crystal & symmetry & method & Pd d-band centre (occupied states only) [eV] \\
\hline
orthorhombic ScPdAl & Pnma, #62 & r2SCAN & -4.09 \\